Calculated properties

Task: estimate the DFT (r2SCAN) result for an In atom (bonded to 4 O and 1 H; to 4 O without the defect; 1.76 Å from the defect) at interstitial H (charge -1; as H on metal; nearest metals Zn at 1.7 Å, In at 1.8 Å, Zn at 2.8 Å, Ga at 3.1 Å and In at 3.2 Å) in amorphous In-Ga-Zn oxide (In:Ga:Zn = 3:1:1) (remark: not checked against measurements; a learned potential made the glass; usually not the lowest form at this charge; without the cell's charged background, about 0.2 eV higher per unit of positive charge; with the core hole its sign may differ).
Answer: initial-state In 1s binding-energy shift (relative to its element's mean in the defect-free film) -0.22 eV and initial-state In 1s binding-energy shift (relative to the same atom without the defect) -0.27 eV

Task: estimate the DFT (r2SCAN) result for an In atom (bonded to 6 O; 3.50 Å from the defect) at an O vacancy (charge +2; the missing O was bonded to 4 In; nearest metals In at 2.2 Å, In at 2.4 Å, In at 2.7 Å, In at 2.8 Å and In at 3.5 Å) in amorphous mixed oxide of indium, gallium and zinc in the atomic proportions 10:1:1 (remark: not checked against measurements; a learned potential made the glass; without the cell's charged background, about 0.2 eV higher per unit of positive charge; with the core hole its sign may differ).
Answer: initial-state In 1s binding-energy shift (relative to its element's mean in the defect-free film) 0.08 eV and initial-state In 1s binding-energy shift (relative to the same atom without the defect) 0.28 eV

Q: What does DFT (r2SCAN) give for an In atom (bonded to 5 O and 1 H; to 6 O without the defect; 1.97 Å from the defect) at an O vacancy holding one H (charge +1; as H on metal; the missing O was bonded to 4 In; nearest metals In at 2.2 Å, In at 2.2 Å, In at 2.5 Å, In at 2.6 Å and Ga at 3.6 Å) in amorphous In-Ga mixed oxide with a molar In-to-Ga ratio of 2:1 (remark: not checked against measurements; a learned potential made the glass; without the cell's charged background, about 0.2 eV higher per unit of positive charge; with the core hole its sign may differ)?
A: The initial-state In 1s binding-energy shift (relative to its element's mean in the defect-free film) is 0.03 eV and the initial-state In 1s binding-energy shift (relative to the same atom without the defect) is 0.31 eV.

Q: What does DFT (r2SCAN) give for an In atom (bonded to 6 O; 3.90 Å from the defect) at interstitial H (charge -1; as H on metal; nearest metals In at 1.8 Å, In at 2.1 Å, In at 2.4 Å, Zn at 3.0 Å and Zn at 3.1 Å) in amorphous In-Zn mixed oxide with a molar In-to-Zn ratio of 2:1 (remark: not checked against measurements; a learned potential made the glass; usually not the lowest form at this charge; without the cell's charged background, about 0.2 eV higher per unit of positive charge; with the core hole its sign may differ)?
A: The initial-state In 1s binding-energy shift (relative to its element's mean in the defect-free film) is 0.15 eV and the initial-state In 1s binding-energy shift (relative to the same atom without the defect) is -0.08 eV.

Q: What does DFT (r2SCAN) give for an In atom (bonded to 5 O; 3.64 Å from the defect) at interstitial H (charge +1; as a hydroxyl; nearest metals Zn at 2.3 Å, Zn at 2.4 Å, Zn at 2.5 Å, Ga at 2.6 Å and In at 2.9 Å) in a-InGaZnO4 model prepared by cooling at 3 K/ps (remark: not checked against measurements; a learned potential made the glass; includes a lasting rearrangement of the glass; without the cell's charged background, about 0.2 eV higher per unit of positive charge; with the core hole its sign may differ)?
A: The initial-state In 1s binding-energy shift (relative to its element's mean in the defect-free film) is 0.00 eV and the initial-state In 1s binding-energy shift (relative to the same atom without the defect) is 0.00 eV.

Q: What does DFT (r2SCAN) give for an In atom (neighbours O at 2.07, 2.08, 2.11, 2.12 and 2.26 Å; nearest metal Ga at 3.02 Å; 2.19 Å from the defect) at an O vacancy (charge +2; the missing O was bonded to 2 In and 1 Ga; nearest metals Ga at 2.1 Å, In at 2.2 Å, In at 2.4 Å, Ga at 2.9 Å and Ga at 3.4 Å) in amorphous In-Ga mixed oxide with a molar In-to-Ga ratio of 1:2 (remark: not checked against measurements; a learned potential made the glass; without the cell's charged background, about 0.2 eV higher per unit of positive charge; with the core hole its sign may differ)?
A: The initial-state In 1s binding-energy shift (relative to its element's mean in the defect-free film) is -0.07 eV and the initial-state In 1s binding-energy shift (relative to the same atom without the defect) is 0.39 eV.

Q: What does DFT (r2SCAN) give for an In atom (bonded to 6 O; 2.80 Å from the defect) at interstitial H (charge +1; as a hydroxyl; nearest metals Ga at 2.3 Å, Zn at 2.3 Å, Ga at 2.4 Å, Ga at 2.5 Å and In at 2.8 Å) in amorphous In-Ga-Zn oxide (In:Ga:Zn = 1:4:1) (remark: not checked against measurements; a learned potential made the glass; without the cell's charged background, about 0.2 eV higher per unit of positive charge; with the core hole its sign may differ)?
A: The initial-state In 1s binding-energy shift (relative to its element's mean in the defect-free film) is -0.23 eV and the initial-state In 1s binding-energy shift (relative to the same atom without the defect) is 0.32 eV.

Task: estimate the DFT (r2SCAN) result for an In atom (bonded to 6 O; 3.65 Å from the defect) at an O vacancy holding two H (charge 0; as two H on metals; the missing O was bonded to 3 In; nearest metals In at 1.8 Å, In at 2.3 Å, In at 2.4 Å, In at 3.1 Å and In at 3.3 Å) in amorphous In-Zn mixed oxide with a molar In-to-Zn ratio of 5:1 (remark: not checked against measurements; a learned potential made the glass; with the core hole its sign may differ).
Answer: initial-state In 1s binding-energy shift (relative to its element's mean in the defect-free film) -0.19 eV and initial-state In 1s binding-energy shift (relative to the same atom without the defect) -0.04 eV